AgAuHg₂S₂ [P1̄] was studied in HSE03 (remark: doubtful: it includes the strain energy of another functional's geometry), where its E_mix (ref. AuHgS and AgHgS, both C2/m) equals -4.582 meV/atom.
Within hybrid DFT (HSE06), Ag₃AuHg₄S₄ [P1̄] (remark: doubtful: it includes the strain energy of another functional's geometry) is found to have an E_mix (ref. AuHgS and AgHgS, both C2/m) of -0.939 meV/atom.